DFT results

Calculations on SnGeSi2O8 in Immm with WC (remark: doubtful: it includes the strain energy of another functional's geometry) yield an energy of mixing from GeSiO4 and SnSiO4 in the Cmmm structure of 19.82 meV/atom.
With revPBE, we obtain for Pb2LaPO6 in Fm-3m a mean electron mass of 0.33 electron masses.
Calculations on a freestanding sheet of plumbous iodide (PbI2) with r2SCAN yield an electron affinity of 3.62 eV.
Calculations on the (10-11) surface of lonsdaleite (carbon) (8.7 Å slab, dangling bonds saturated with H) with r2SCAN yield an electron affinity of 0.43 eV.